Computed values

cubic RhAsTe(001) surface (space group P2_13, #198), 15.4 Å film; PBEsol; electron affinity 4.78 eV
hexagonal Fe6CSi2 (space group P-62m, #189); r²SCAN; lattice constant a 6.130 Å; lattice parameter c 2.893 Å